Simulation summary

r²SCAN+D4 predicts that triclinic HfH₂TeO₆ (space group P1) has a total magnetic moment per atom of 0.0 Bohr magnetons per atom.

DFT (r2SCAN) gives orthorhombic YNb₂O₆ (space group Pmc2₁) (remark: the magnetic order is undecided) a total magnetic moment per atom of 0.1 Bohr magnetons per atom.

DFT (r2SCAN) gives monoclinic Yb₂CrO₆ (space group C2/c) (remark: the magnetic order is undecided) a total magnetic moment per atom of 0.2 Bohr magnetons per atom.

HSEsol gives orthorhombic TiSn₃O₅ (space group Pmc2₁) a total magnetic moment per atom of 0.0 Bohr magnetons per atom.